Task: estimate the r2SCAN meta-GGA result for a hydrogen interstitial complexed with a hydrogen interstitial in monoclinic O2Zr (charge 0, C1 symmetry, local vibrational mode: the 3rd highest of 4, a rattling of H2 mixed with its rotation, which is far from harmonic).
Answer: harmonic frequency ω 1061 1/cm